compound  case  method  remark  result
amorphous SiO2 with 4.1 F per nm²  etch step (*O)2SiF2 + CH3F(g) → (*O)SiF3 + *OCH3 (CH3F breaking the Si-O back bond), at the Si that starts bonded to F at 1.56, F at 1.58, O at 1.60 and O at 1.61 Å, whose 1.61 Å bond breaks, 1.45 nm² cell  transition-state theory on rev-vdW-DF2//r2SCAN+rVV10  r2SCAN+rVV10 missed its lab check on barriers; one patch of a glass that a learned potential made; one site of one small amorphous model; the surface is metastable, as it has a lower form  log10 of the forward rate per vacant site (s⁻¹) from the gas at a reactant partial pressure of 1 Torr and 25 °C -32.2; log10 of the forward rate per vacant site (s⁻¹) from the gas at a reactant partial pressure of 1 Torr and 250 °C -17.5; log10 of the forward rate per vacant site (s⁻¹) from the gas at a reactant partial pressure of 1 Torr and 600 °C -9.5; log₁₀ of the surface reaction rate constant k (s⁻¹) from the adsorbed state at 25 °C -27.1; log₁₀ of the surface reaction rate constant k (s⁻¹) from the adsorbed state at 250 °C -10.8; log₁₀ of the surface reaction rate constant k (s⁻¹) from the adsorbed state at 600 °C -2.1
clean Si(111)-2×2 with adatoms  reaction SiH2Cl2(g) → SiHCl2* + H* (dissociative adsorption; SiHCl2 goes to the Si adatom and H to the Si rest atom) at an adatom and the nearest rest atom (bare Si and bare Si), 1.54 nm² cell  transition-state theory on rev-vdW-DF2//r2SCAN+rVV10  r2SCAN+rVV10 missed its lab check on barriers  log10 of the rate in s⁻¹ per unoccupied site for gas-phase reactant at 1 Torr crossing the barrier at 400 °C 0.2; log10 of the rate in s⁻¹ per unoccupied site for gas-phase reactant at 1 Torr crossing the barrier at 600 °C 0.7; log10 of the rate in s⁻¹ per unoccupied site for gas-phase reactant at 1 Torr crossing the barrier at 800 °C 1.0; log10 of the rate in s⁻¹ per unoccupied site for gas-phase reactant at 1 Torr crossing the barrier at 1000 °C 1.3; log10 k (s⁻¹) for barrier crossing from the adsorbed state, 400 °C 8.3; log10 k (s⁻¹) for barrier crossing from the adsorbed state, 600 °C 9.2
bare monoclinic HfO2(-111)  ligand transfer O* + CF4 → O-CF3* + F*, which hands F to a top Hf atom (originally bonded to 6 O), 1.31 nm² cell  transition-state theory on RPBE//r2SCAN+rVV10  not checked against measurements  base-10 logarithm of the forward rate per unoccupied site in s⁻¹, from the gas at 1 Torr, 150 °C -25.2; base-10 logarithm of the forward rate per unoccupied site in s⁻¹, from the gas at 1 Torr, 250 °C -19.9; base-10 logarithm of the forward rate per unoccupied site in s⁻¹, from the gas at 1 Torr, 350 °C -16.3
NH2/H-terminated AlN(10-10), with one NH2 per surface Al and one H per surface N  reaction N-H* + AlMe2Cl → N-AlMeCl* + CH4 (first ligand exchange), surface cell area 0.93 nm²  transition-state theory on ωB97M-V//r2SCAN+rVV10  r2SCAN+rVV10 missed its lab check on barriers  log10 of the rate in s⁻¹ per unoccupied site for gas-phase reactant at 1 Torr crossing the barrier at 400 °C 1.7; log10 k (s⁻¹) for barrier crossing from the adsorbed state, 100 °C -5.4; log10 k (s⁻¹) for barrier crossing from the adsorbed state, 200 °C -1.5; log10 k (s⁻¹) for barrier crossing from the adsorbed state, 300 °C 1.0; log10 k (s⁻¹) for barrier crossing from the adsorbed state, 400 °C 2.8
stepped (000-1) surface of 4H-SiC (bilayer step height), all other surface sites capped by H  reaction H(g) + CH3* → CH2* + H2(g) (abstraction by a radical) at a surface Si atom at a step's edge, neighbouring Si atom carrying H, lateral cell area 2.62 nm²  transition-state theory on r2SCAN+rVV10  this method missed its lab check on barriers; a barrierless path may exist  log10 of the rate in s⁻¹ per unoccupied site for gas-phase reactant at 1 Torr crossing the barrier at 1100 °C 5.2; log10 of the rate in s⁻¹ per unoccupied site for gas-phase reactant at 1 Torr crossing the barrier at 1350 °C 5.3; log10 of the rate in s⁻¹ per unoccupied site for gas-phase reactant at 1 Torr crossing the barrier at 1600 °C 5.3
H-covered GaN(0001)  reaction GaCH3(g) + H* → GaH(CH3)* (insertion in a surface bond) at a surface Ga atom, H on three top atoms in four, 1.05 nm² cell  transition-state theory on ωB97M-V//r2SCAN+rVV10  not checked against measurements  log10 of the rate in s⁻¹ per unoccupied site for gas-phase reactant at 1 Torr crossing the barrier at 700 °C 3.7; log10 of the rate in s⁻¹ per unoccupied site for gas-phase reactant at 1 Torr crossing the barrier at 900 °C 3.4; log10 of the rate in s⁻¹ per unoccupied site for gas-phase reactant at 1 Torr crossing the barrier at 1100 °C 3.3; log10 k (s⁻¹) for barrier crossing from the adsorbed state, 700 °C 4.2; log10 k (s⁻¹) for barrier crossing from the adsorbed state, 900 °C 5.7; log10 k (s⁻¹) for barrier crossing from the adsorbed state, 1100 °C 6.8
H-covered Si(001)-(2×1) with rebonded SB step edges, apart from the reacting sites  reaction SiH2Cl2(g) → SiH2Cl* + Cl* (dissociative adsorption; SiH2Cl goes to the Ge atom and Cl to the Si atom) at two neighbouring rebonded atoms at a step's foot (bare Si and bare Ge), surface cell area 4.73 nm²  transition-state theory on rev-vdW-DF2//r2SCAN+rVV10  r2SCAN+rVV10 missed its lab check on barriers; a barrierless path may exist  log10 of the rate in s⁻¹ per unoccupied site for gas-phase reactant at 1 Torr crossing the barrier at 600 °C 4.1; log10 of the rate in s⁻¹ per unoccupied site for gas-phase reactant at 1 Torr crossing the barrier at 800 °C 3.7; log10 of the rate in s⁻¹ per unoccupied site for gas-phase reactant at 1 Torr crossing the barrier at 1000 °C 3.4; log10 k (s⁻¹) for barrier crossing from the adsorbed state, 400 °C 11.1; log10 k (s⁻¹) for barrier crossing from the adsorbed state, 600 °C 11.3; log10 k (s⁻¹) for barrier crossing from the adsorbed state, 800 °C 11.4
β-Si3N4(0001) terminated with 6.0 NH2 and 6.0 NH groups per nm²  reaction N-H* + SiH4 → N-SiH3* + H2 (first ligand exchange), surface cell area 1.50 nm²  transition-state theory on HSE06-D3(BJ)//r2SCAN+rVV10  r2SCAN+rVV10 missed its lab check on barriers  log10 of the rate in s⁻¹ per unoccupied site for gas-phase reactant at 1 Torr crossing the barrier at 100 °C -12.1; log10 of the rate in s⁻¹ per unoccupied site for gas-phase reactant at 1 Torr crossing the barrier at 200 °C -9.1; log10 of the rate in s⁻¹ per unoccupied site for gas-phase reactant at 1 Torr crossing the barrier at 300 °C -7.1; log10 of the rate in s⁻¹ per unoccupied site for gas-phase reactant at 1 Torr crossing the barrier at 400 °C -5.6; log10 k (s⁻¹) for barrier crossing from the adsorbed state, 100 °C -6.0; log10 k (s⁻¹) for barrier crossing from the adsorbed state, 200 °C -2.4
(111) surface of germanium with every outermost atom terminated by a single hydrogen atom  etch step (*Ge)SiHF2 + H2O(g) → *GeH + SiHF2(OH)(g) (H2O breaking the last Si-Ge back bond), 1.25 nm² supercell  transition-state theory on HSE06-D3(BJ)//r2SCAN+rVV10 with a ωB97M-V cluster correction  r2SCAN+rVV10 missed its lab check on barriers  log10 of the forward rate per vacant site (s⁻¹) from the gas at a reactant partial pressure of 1 Torr and 25 °C -15.2; log10 of the forward rate per vacant site (s⁻¹) from the gas at a reactant partial pressure of 1 Torr and 250 °C -8.0; log10 of the forward rate per vacant site (s⁻¹) from the gas at a reactant partial pressure of 1 Torr and 600 °C -4.1; log₁₀ of the surface reaction rate constant k (s⁻¹) from the adsorbed state at 25 °C -8.2; log₁₀ of the surface reaction rate constant k (s⁻¹) from the adsorbed state at 250 °C 0.3